Simulation summary

| crystal | case | theory | remark | result |
|---|---|---|---|---|
| clean Mo(110) + 10.7 S/nm² | recoil ejection of S from the surface, outward normal impulse on an outermost sulfur atom bound to the surface via 3 molybdenum neighbors, 0.84 nm² simulation cell at 0 K | r²SCAN | this method missed its lab check on differences between elements' cohesive energies | neutral S removal energy at frozen geometry 5.22 eV |
| rearranged form of fluorinated wurtzite ZnO(10-10), with F | recoil ejection of Zn from the surface, kick along the outward normal to the Zn atom, which has 4 Zn-F and 1 Zn-O bonds to the surface and lies 1.34 Å below the highest atom, 1.34 nm² cell at 0 K | PBEsol on r2SCAN geometries | not checked against measurements | neutral Zn removal energy at frozen geometry 8.31 eV |
| reconstructed amorphous InGaZnO4 with OH, plus 0.9 HCl per nm² | recoil ejection of Cl from the surface, momentum imparted along the outward normal to the topmost atom, Cl, held to the surface by 1 Cl-In bond, 1.16 nm² surface cell at 0 K | r2SCAN+rVV10 on r2SCAN geometries | not checked against measurements; a learned potential made the glass | neutral Cl removal energy at frozen geometry 4.34 eV |
| (111)-oriented Si slab with one Si-H bond per top atom, to which 0.9 HCl per nm² is then added | recoil ejection of H from the surface, momentum imparted along the outward normal to the topmost atom, H, held to the surface by 1 H-Si bond, 1.15 nm² surface cell at 0 K | r2SCAN+rVV10 on r2SCAN geometries | the same calculation in r2SCAN missed its lab check on differences between elements' cohesive energies | neutral H removal energy at frozen geometry 3.47 eV |
| clean Cu(110) + 11.2 Cl/nm² | recoil ejection of Cl from the surface, outward normal impulse on an outermost chlorine atom bound to the surface via 2 copper neighbors, 0.72 nm² simulation cell at 0 K | r2SCAN+rVV10 on r2SCAN geometries | the same calculation in r2SCAN missed its lab check on differences between elements' cohesive energies | neutral Cl removal energy at frozen geometry 3.67 eV |
| initially bare Al(100), then modified (added F: 12.6 per nm²) | recoil ejection of AlF from the surface, kick along the outward normal to the group AlF as a whole with ligands that it shared with its neighbours, which has 5 Al-F, 2 Al-Al and 1 F-Al bonds to the surface and whose Al lies 1.16 Å below the highest atom, 1.27 nm² cell at 0 K | PBEsol on r2SCAN geometries | the same calculation in r2SCAN missed its lab check on differences between elements' cohesive energies | ΔE for removal of neutral AlF to infinity (all atoms frozen) 9.03 eV |
| HCl-modified a-HfO2 (0.8 HCl per nm² added to the bare surface) | recoil ejection of Cl from the surface, momentum imparted along the outward normal to the topmost atom, Cl, held to the surface by 1 Cl-Hf bond, 1.19 nm² surface cell at 0 K | r²SCAN | not checked against measurements; a learned potential made the glass | neutral Cl removal energy at frozen geometry 5.50 eV |
| Si0.5Ge0.5(100)(2×1) with one H at each end of every dimer, after taking up 3.3 × 10¹⁴ HF/cm² | recoil ejection of SiHF from the surface, whole SiHF group kicked along the outward surface normal, 2 Si–Ge bonds to the surface, group's Si atom 3.13 Å below the topmost atom, 1.22 nm² cell, 0 K | PBEsol on r2SCAN geometries | not checked against measurements | ΔE for removal of neutral SiHF to infinity (all atoms frozen) 4.02 eV |
| reconstructed amorphous SiO2 with OH, plus 0.7 HCl per nm² | recoil ejection of HCl from the surface, 1.45 nm² cell at 0 K, HCl (no covalent bonds to the surface, Cl 0.22 Å under the highest atom) kicked as a whole along the outward normal | r2SCAN+rVV10 on r2SCAN geometries | not checked against measurements; a learned potential made the glass | ΔE for removal of neutral HCl to infinity (all atoms frozen) 0.58 eV |
| initially clean α-Al2O3(0001) after substitution of O by 2 Cl (5.1 nm⁻²) | recoil ejection of AlCl2 from the surface, whole AlCl2 group kicked along the outward surface normal, 2 Al–Cl bonds to the surface, group's Al atom 1.59 Å below the topmost atom, 1.37 nm² cell, 0 K | r²SCAN | not checked against measurements | ΔE for removal of neutral AlCl2 to infinity (all atoms frozen) 5.38 eV |
| clean Ge(100)-p(2×2) buckled-dimer surface after addition of 0.8 O atoms per nm² | recoil ejection of Ge from the surface, outward normal recoil of Ge (2 Ge-Ge, 1 Ge-O surface bonds, depth 0.07 Å below the top atom), cell area 1.28 nm², 0 K | PBEsol on r2SCAN geometries | the same calculation in r2SCAN missed its lab check on differences between elements' cohesive energies | neutral Ge removal energy at frozen geometry 5.79 eV |
| bare bixbyite In2O3(111) | recoil ejection of O from the surface, O atom 1.36 Å below the topmost atom, with 4 O-In bonds to the surface, recoil along the outward surface normal, 1.78 nm² cell, 0 K | HSE06 on r2SCAN geometries | not checked against measurements | neutral O removal energy at frozen geometry 6.20 eV |
| initially clean TiN(100) with 22.4 O atoms added per nm² | recoil ejection of O from the surface, outward normal impulse on an outermost oxygen atom bound to the surface via 2 titanium neighbors, 0.71 nm² simulation cell at 0 K | r2SCAN+rVV10 on r2SCAN geometries | not checked against measurements | neutral O removal energy at frozen geometry 8.87 eV |
| initially clean MgO(100) in which O is replaced by 2 F, 2.8 per square nanometre | recoil ejection of F from the surface, F atom 2.01 Å below the topmost atom, with 4 F-Mg bonds to the surface, recoil along the outward surface normal, 1.41 nm² cell, 0 K | PBEsol on r2SCAN geometries | not checked against measurements | neutral F removal energy at frozen geometry 7.72 eV |
| AlN(0001), with three F for every four top Al atoms | recoil ejection of N from the surface, kick along the outward normal to the N atom, which has 4 N-Al bonds to the surface and lies 2.23 Å below the highest atom, 1.00 nm² cell at 0 K | r²SCAN | not checked against measurements | neutral N removal energy at frozen geometry 11.10 eV |
| β-Si3N4(10-10) with 4.5 NH2 and 4.5 NH per nm² | recoil ejection of N from the surface, kick along the outward normal to the N atom, which has 3 N-Si bonds to the surface and lies 2.70 Å below the highest atom, 1.32 nm² cell at 0 K | r2SCAN+rVV10 on r2SCAN geometries | not checked against measurements | neutral N removal energy at frozen geometry 11.23 eV |
| bare bixbyite Y2O3(111) | recoil ejection of O from the surface, kick 25° from the outward normal at a random open azimuth to the outermost O, which has 3 O-Y bonds to the surface, 1.94 nm² cell at 0 K | r²SCAN | not checked against measurements | neutral O removal energy at frozen geometry 9.56 eV |